## Cu2CdSnSe3S(010) surface (Cm, #8), top layer half a plane of Cu2Se2, then CdSnSeS
r2SCAN results
mean in-plane tensile surface stress: 0.1 N/m

## MgCuAs (P4/nmm, #129)
r2SCAN with HSE06 band edges results
p-type pinning energy E_pin(p) − E_VBM: -1.11 eV
E_C − E_F at the n-type dopability limit: 0.48 eV

## AgTeO2(NO3) (Pbcn, #60), (110) surface, top layer Ag, then 2 O, from the bulk band edges
r2SCAN results
conduction band minimum below the vacuum level: 3.9 eV

## Zr3Zn3C(110) surface (Fd-3m, #227), top layer Zr2Zn3C, then Zn
r2SCAN results
work function φ: 3.6 eV